1. unsupported (101) nanosheet comprising 5 cationic layers of orthorhombic Pca21-Hf$_{0.5}$Zr$_{0.5}$O$_{2}$, polarization along the c axis, alternating Hf/Zr layers, bare surfaces: r²SCAN on r²SCAN+rVV10 geometries (remark: not checked against measurements; it may have no barrier to the lower form; only metastable) difference in vacuum energy level, positively poled face minus negatively poled face -1.03 eV
2. unsupported (101) nanosheet comprising 8 cationic layers of orthorhombic Pca21-HfO$_{2}$, P ∥ c, 1 × (O → NH) per face, 36 Å² cell: HSE06 on r²SCAN+rVV10 geometries (remark: not checked against measurements; it may have no barrier to the lower form; sensitive to the arrangement of H; only metastable) difference in vacuum energy level, positively poled face minus negatively poled face -1.95 eV, IE shift vs. bare film (from bulk E$_{v}$, avg. of both faces) -0.54 eV